Computed values

* PbSnLa6O4 (space group Cmmm): SevenNet-0 (machine-learned potential) (remark: doubtful: the cell and its end members may not have kept one structure) energy of mixing from La3SnO2 and La3PbO2 in the I4/mmm structure -0.919 meV/atom